First-principles data

Task: estimate the optB88-vdW//rev-vdW-DF2 result for the reaction Ru(Me-amd)2(CO)2(g) + 10/3 O3(g) → Ru(s) + 6 CO2(g) + 4 HCN(g) + 7 H2(g) (Me-amd: N,N'-dimethylacetamidinate) (remark: this method missed its lab check, putting depositions too far uphill).
Answer: reaction energy (electronic) -17.46 eV, reaction Gibbs energy at 200 °C with all gaseous species at partial pressures of 1 bar -26.94 eV, reaction Gibbs energy at 300 °C with all gaseous species at partial pressures of 1 bar -28.59 eV and reaction Gibbs energy at 400 °C with all gaseous species at partial pressures of 1 bar -30.25 eV